Simulation summary

compound  symmetry  case  method  ionization energy [eV]
TaVO5  P21/m  ultrathin sheet, number of layers: 1  PBE+D3(BJ)  8.6
In2GaAl2Sb5(100) slab  Imm2  4.5 Å thick film  DFT-LDA  5.2